Simulation summary

[HSE06] InGa2P2Sb (Cm), neutral Sb-on-In antisite defect, 36-atom cell: calculated largest energy gap near the Fermi level = 0.611 eV, calculated energy separation between the highest filled and lowest empty states = 0.611 eV
[HSE06] β-zinc pyrovanadate, Co atom occupying a vanadium lattice site, 25% Co: calculated largest energy gap near the Fermi level = 2.444 eV, calculated energy separation between the highest filled and lowest empty states = 2.444 eV